First-principles data

compound  symmetry  method  energy below which phonons contribute half of the electrical resistivity at 77 K [meV]
Ba3Ge5  Cmcm, No. 63  DFT (r2SCAN)  12
IrB  Cmcm, No. 63  PBEsol + SOC  10
Hf2V3Co  R-3m, No. 166  PBEsol + SOC  15
Sc3SnB  Pm-3m, No. 221  DFT (r2SCAN)  20
BaPd2P2  P4/mmm  DFT (r2SCAN)  10
TiNb3Ga2C2  P3m1, No. 156  DFT (r2SCAN)  15
TaO  Pm-3m, No. 221  PBEsol + SOC  16
YAu  Cmcm, No. 63  PBEsol + SOC  9.5
Sc2Ni2Sn  P4/mbm, No. 127  DFT (r2SCAN)  14
LaCuAl3  I4mm, No. 107  DFT (r2SCAN)  14
SrAg2Al5  Immm, No. 71  DFT (r2SCAN)  11
TaGe  P213  PBEsol + SOC  14